r2SCAN gives SrMg2Ga [P4/nmm] an electrons per atom (filled shells, Ga 4s) of 1.7, a band centre from the Fermi level (filled shells, Ga 4s) of -5.99 eV, an electrons per atom (filled shells, Ga 4p) of 3.6 and a band centre from the Fermi level (filled shells, Ga 4p) of -1.52 eV. r²SCAN+rVV10 gives YCuSnTe3 [P21/m] an electron density of states mass of 0.81 m_e, an effective density of conduction states at 300 K of 1.8e+19 per cm³, a distance to the next conduction band of 0.00 eV, a hole mass of 0.93 m_e, a hole density of states mass of 2.7 m_e and an effective density of valence states at 300 K of 1.1e+20 per cm³. r²SCAN+rVV10 predicts that La4IrSe3 [Cmmm] has a mean interband ε2 from 800 to 2500 nm of 11. r2SCAN gives MgAgP [P6₃/mmc] a reflectance (450 nm) of 49 %, a reflectance (550 nm) of 50 %, a reflectance (633 nm) of 46 % and a reflectance (650 nm) of 45 %.